Computed values

- tetragonal In3PAs2 (I-4m2): SevenNet-l3i5 (machine-learned potential) c44 29.57 GPa, νH 0.287, empirical Vickers hardness estimate 3.759 GPa, speed of sound (longitudinal, polycrystalline) 4.048 km s⁻¹, aggregate shear-wave velocity VS 2.213 km s⁻¹, Debye characteristic temperature from elastic data 240.2 K